Calculated properties

G0W0@ωB97X-D3(BJ)//ωB97X-D3(BJ) run on gaseous Y(OH)2, name: dihydroxoyttrium (remark: not checked against measurements) finished: binding energy of occupied level 7 (counted from the highest, with levels of like energy grouped) = 29.1 eV, binding energy of occupied level 8 (counted from the highest, with levels of like energy grouped) = 32.9 eV, binding energy of occupied level 9 (counted from the highest, with levels of like energy grouped) = 33.4 eV
DFT-r2SCAN run on Be diffusion along the coincidence interface of Rh(111) with O-terminated α-quartz SiO2(0001), matched at 13:4 surface cells, rotated by 13.9°, SiO2 strained by -1.5% and -1.5% (remark: this method missed its lab check; an idealized interface) finished: activation energy including any defect formation (along [-101]) = 1.48 eV, activation energy including any defect formation (along [1-21]) = 1.48 eV, activation energy in the easiest direction minus the bulk's = -1.53 eV, activation energy in the easiest direction minus the bulk's, plus the segregation energy = -4.83 eV
RPBE//r2SCAN+rVV10 run on a-Si2N2O (1.7 NH2 nm⁻², 3.4 OH nm⁻², 3.4 NH nm⁻²), etch step (*N)(*O)2Si(NH2) + HCl(g) → (*N)(*O)2SiCl + NH3(g) (HCl replacing NH2), attack on the 1.71 Å bond of the Si with pre-reaction bonds to O (1.63, 1.64 Å) and N (1.71, 1.72 Å), in a cell of 1.18 nm² (remark: r2SCAN+rVV10 missed its lab check on barriers; a higher saddle may lie on the way; a proton is already shared or passed in the adsorbed state; its edge-sharing tetrahedra may be unusually reactive; one patch of a glass that a learned potential made; one site of one small amorphous model; the saddle covers only a later part of the step; the surface is metastable, as it has a lower form) finished: activation barrier (from the adsorbed state) = 0.75 eV
RPBE on r2SCAN geometries run on substitutional Al on the Cu site in amorphous Cu50Zr50, sample mean, one value per site (remark: not checked against measurements; a learned potential made the glass; some hops end in hardly any well; only 1 site gave a value; sites were chosen for an easy hop of the host's atom) finished: barrier to hop into a neighbouring Cu vacancy = 0.19 eV
LAK ΔSCF on r2SCAN geometries run on TiN(001)/monoclinic ZrO2(010)/TiN(001) capacitor with excess oxygen (5.5 atoms/nm²), Ti atom (bonded to 5 N at 1.98 to 2.47 Å, 1 O at 2.02 Å and 1 F at 2.05 Å; bonded to the added F; 0.3 Å outside the electrode's outer plane) at interstitial F (2.1 Å into the monoclinic ZrO2(010) from the electrode's outer plane) in a stack (remark: atoms' shifts narrowly missed their lab check; one small model of the interface; includes a wider rearrangement of the stack) finished: core-level Ti 2p binding-energy shift (relative to the same atom without the defect) = 0.23 eV
ωB97M-V/SMD//B3LYP-D4 run on Sn–O bond-breaking reaction of H3PO4 with the Sn(CH3)(OH)2-OSn(OH)2CH3 cluster (Sn-oxo photoresist model) in water, 3 additional explicit H₂O, etchant at 1 mol L⁻¹, path starting with binding of the new group at the metal center (remark: this method missed its lab check; a deeper minimum may come first, from which it would be higher; rough, as its top isn't a saddle; the metal has fewer neighbors than in many solids, so may react far more easily than its film; the metal may hold too few waters; ωB97M-V's barriers on metals are below measured ones; forms with a further bridge, which can be much lower, were left out) finished: Gibbs energy barrier at 25 °C (largest rise from the reactants or any minimum reached first) = 26.2 kJ/mol
DFT-r2SCAN run on OsAl (space group Pm-3m, no. 221), rhenium diffusion by exchange with a vacancy, from substitutional Re on the Os sublattice plus an Os vacancy, the most stable pair having Re on an Al site finished: Bader charge of Re (in the lowest state) = 0.01 e, magnetic moment of Re (in the lowest state) = 0 μB, relaxation volume (in the lowest state) = 2.0 Å³, shortest Re-Os distance (in the lowest state) = 2.50 Å, shortest Re-Al distance (in the lowest state) = 2.69 Å
PBEsol on r2SCAN geometries run on extra Rh atom in low-density amorphous SiO2, ensemble mean over amorphous models, lowest-energy site in each (remark: not checked against measurements; the glass is a bond-switching model) finished: transition level above valence band (+2/+1) = 0.66 eV, transition level above valence band (+1/0) = 2.39 eV, transition level above valence band (0/-1) = 3.90 eV